{"compound": "CdZnTe₂", "space_group": "Cm, #8", "method": "r2SCAN meta-GGA", "calculated band gap [eV]": 1.4}
{"compound": "MgSiO₃", "space_group": "Ibam, #72", "system": "+3.38% shear, axes [001] and [010]", "observed": "unstrained MgSiO3 (enstatite, Pbca): band gap = 8.8 eV (300 K, normal-incidence specular reflectance)", "method": "HSE06 hybrid DFT", "calculated band gap [eV]": 6.1}
{"compound": "Ru₂IrCuAl₂", "space_group": "F222, #22", "method": "HSE06 hybrid DFT", "calculated band gap [eV]": 0.0}
{"compound": "KZnP", "space_group": "P6₃/mmc, #194", "method": "WC", "calculated band gap [eV]": 0.9}